At the B2GP-PLYP-D3(BJ)//ωB97X-D3(BJ) level, cleavage of the TeO–O bond in gas-phase TeO2 (remark: not checked against measurements) shows a bond dissociation energy at 0 K of 3.77 eV.
According to r²SCAN-D4//ωB97X-D3(BJ), the gas-phase dissociation MoO2Cl(OMe) → MoO2(OMe) + Cl (remark: not checked against measurements) has a bond dissociation energy at 0 K of 4.46 eV.
According to B2GP-PLYP-D3(BJ)//ωB97X-D3(BJ), the gas-phase dissociation MnH(CO)2 → MnH(CO) + CO (remark: not checked against measurements; a ground state's spin is unsure; spin-contaminated) has a bond dissociation energy at 0 K of 0.67 eV.
At the PBE0-D3(BJ)//ωB97X-D3(BJ) level, LaCl3(C2H4)(g) dissociating to LaCl3(g) and C2H4(g) (remark: not checked against measurements) shows a bond dissociation energy at 0 K of 0.67 eV.